r2SCAN predicts that Al on Mo at the coincident-site interface of tetragonal MoSi2 (110) and β Si3N4 (0001) (preferred site, area per solute 0.53 nm², surface cell ratio 3:1, relative rotation 29.9°, residual Si3N4 strain 3.1% / 2.8%) (remark: an idealized interface, with no sites tried inside the Si3N4) has a minimum Al-Si distance from the solute of 2.60 Å, a minimum Al-Mo distance from the solute of 2.92 Å, a minimum Al-N distance from the solute of 3.38 Å, a Bader charge on the Al solute atom of 1.62 e and a Voronoi volume of the Al solute of 16.1 Å^3. r²SCAN+rVV10 gives a w-Al0.67Sc0.33N(0001) capacitor (Mo(110) electrodes, shorted, V = 0) (8 cation planes thick, ordered alloy with zigzag chains of the rarer cation, bcc Mo strained to fit the film, abrupt single-domain model, polarized from bottom to top, with one N vacancy in the layer of cation plane 6 from the bottom, one per 83 Å², neutral cell, planes counted from the interface that the polarization points away from) (remark: not checked against measurements) an electronic density of states D(EF) in cation layer 1 of 0.043 per eV per cation, an electronic density of states D(EF) in cation layer 2 of 0.0053 per eV per cation, an electronic density of states D(EF) in cation layer 3 of 0.00074 per eV per cation, an electronic density of states D(EF) in cation layer 4 of 0.00015 per eV per cation, an electronic density of states D(EF) in cation layer 5 of 0.00029 per eV per cation and an electronic density of states D(EF) in cation layer 6 of 0.0016 per eV per cation. r²SCAN on r²SCAN+rVV10 geometries predicts that an F atom (in F2N; bonded to N; one of 2 alike) of reacted NF3 (split into F2N (on Ge) and F (on Ge)) on Ge(100)-(2×1), with one H on each dimer atom (coverage 0.78 per nm²) (remark: other products may be lower; less sure, as electrons probably drifted into a level that the hole pulls down) has a Bader charge on core-ionised F, counting the hole's positive charge of 0.15 e and a gain in QTAIM electron population of the adsorbate due to the core hole (exaggerates the charge transfer) of 0.36. r²SCAN ΔSCF predicts that a Zn atom (neighbours O at 1.89, 1.91 and 1.92 Å; nearest metal Zn at 3.05 Å; 2.2 Å from the defect) at an O vacancy (charge +2; the missing O was bonded to 2 Ga and 1 Zn; nearest metals Zn at 2.2 Å, Ga at 2.7 Å, Ga at 3.3 Å, Ga at 3.5 Å and Zn at 3.5 Å) in amorphous Ga-Zn-O with Ga:Zn = 2:1 (remark: not checked against measurements; a learned potential made the glass; without the cell's charged background, about 0.2 eV higher per unit of positive charge) has a Zn 2p core-level binding energy shift relative to the Zn average in the defect-free film of 0.25 eV. PW6B95-D3(BJ)//ωB97X-D3(BJ) predicts that the gas-phase proton-transfer reaction Rh(NH2)2F4 + NH3 → Rh(NH2)3F3 + HF (remark: the same calculation in ωB97M-V missed its lab check on activation energies; spin-contaminated; part of the path wasn't followed, so the barrier may be higher) has an activation enthalpy at 298 K relative to the separated reactants on the doublet surface of 98.4 kJ mol⁻¹. RPBE predicts that Nb migration by the vacancy mechanism in Ag [Fm-3m] (path: the lowest for long-range travel, on Ag's site, paired with a vacancy of Ag) has a migration energy ΔEm of 0.91 eV. r2SCAN predicts that B replacing Si at the Σ5 (310)/[001] symmetric tilt GB in diamond-cubic Si (Si site at 1.0 Å from the boundary plane, net charge 0, 1 solute/0.94 nm²) (remark: not checked against measurements; a carrier is delocalized, so it depends on the cell's size) has a segregation energy from substitutional solution in bulk silicon (negative when the solute is bound) of 0.08 eV. rev-vdW-DF2 gives the band of the Mo-O stretch of O bonded to Mo and Si (mixed with the Si-O stretch of O bonded to Mo and Si; bend of OH bonded to Si; one mode per cell) at the reacting site after the step O-H* + MoCl5 → O-MoCl4* + HCl on α-cristobalite SiO2(101) surface with 4.9 single silanol groups per nm² (cell area 1.6 nm²) (remark: the product may have lower forms) a mean bond distance of the stretching bonds of 1.803 Å.